Formula & Symmetry & System & Method & Result \\
\hline
tetragonal PdCr$_2$Te$_4$ & I4$_1$/amd & neutral tellurium-on-chromium antisite (Te$_{\mathrm{Cr}}$), cell size N$_{atoms}$ = 28 & mTASK & density of states within about 0.4 eV of the Fermi level 0.459 states/eV per atom; spin polarisation near the Fermi level -10.33 %; net spin moment of the cell 19.68 μB; largest spin moment on one atom 3.639 μB \\
monoclinic ZrTe$_2$ (zirconium ditelluride) & C2/m & (010) face, film thickness 3.9 Å & DFT-HSE06 & computed band gap 1.0 eV \\
tetragonal YSc$_4$Pd$_5$(110) surface & P4/mmm & film thickness 7.0 Å & DFT-PBEsol & work function 3.6 eV \\
monoclinic Ba$_2$LuInO$_5$ & Cm & - & SevenNet-l3i5+D3(BJ) (machine-learned potential) & shear modulus (Hill average) 37.20 GPa; Young's modulus (Hill average) 95.70 GPa; highest zone-centre vibration of the computed cell 583.6 cm⁻¹; energy of mixing from Ba2Lu2O5 and Ba2In2O5 in the C2/m structure -3.730 meV/atom; Poisson's ratio (Hill average) 0.286; longitudinal speed of sound in a polycrystal 4.290 km/s \\
rhombohedral Al$_8$C$_3$N$_4$ & R-3m & bromine-on-carbon substitution (Br$_{\mathrm{C}}$) (4-fold site), 1/9 substitution & DFT-r2SCAN & density of states within about 0.4 eV of the Fermi level 0.136 states/eV per atom \\
orthorhombic Fe$_5$Ga$_3$ & Cmmm & - & DFT-r2SCAN & formation energy -0.1 eV per atom \\
Rb5H3Cl2 & C2/m & neutral Rb vacancy (12-fold site), 30-atom cell & DFT-r2SCAN & mean outward shift of the defect site's first shell of neighbours 0.177 Å; largest shift of a host atom 0.353 Å \\
Ti3Fe2Pd & - & (110) film, about 8 Å thick (on the ordered crystal's own axes) & DFT-HSE06 & computed band gap 0.0 eV \\